First-principles data

When interstitial H in amorphous SnO2 (charge -1, with H bonded to Sn at 1.86 Å, Sn at 1.92 Å, and 2.36 Å from the nearest O) is calculated with r²SCAN (remark: a learned potential made the glass; this method's wavenumbers just missed their lab check), the ω_max of H (harmonic) is 1464 cm-1 and the Bader charge of the hydrogen atom is -0.41 e.

We ran r²SCAN on a V_O filled by one H in amorphous In-Y-O, In:Y = 5:1 (charge -1, with H bonded to In at 2.02 Å, Y at 2.20 Å, Y at 2.25 Å, In at 2.30 Å, and 2.60 Å from the nearest O) (remark: a learned potential made the glass; this method's wavenumbers just missed their lab check) and found that its ω_max of H (harmonic) is 1265 cm-1 and its Bader charge of the hydrogen atom is -0.62 e.

We ran r²SCAN on hydrogen interstitial defect in amorphous In-Ga-Mg oxide of metal composition In:Ga:Mg = 1:1:1 (H bound to In/Mg at 1.74/2.07 Å, q = -1, no O closer to H than the one at 2.40 Å) (remark: a learned potential made the glass; this method's wavenumbers just missed their lab check) and found that its ω_max of H (harmonic) is 1842 cm-1 and its Bader charge of the hydrogen atom is -0.46 e.

When an O vacancy holding one H in amorphous Sn-Zn oxide (Sn:Zn = 1:2) (charge -1, with H bonded to Zn at 1.69 Å, Sn at 2.05 Å, and 2.59 Å from the nearest O) is calculated with r²SCAN (remark: a learned potential made the glass; this method's wavenumbers just missed their lab check), the ω_max of H (harmonic) is 1361 cm-1 and the Bader charge of the hydrogen atom is -0.46 e.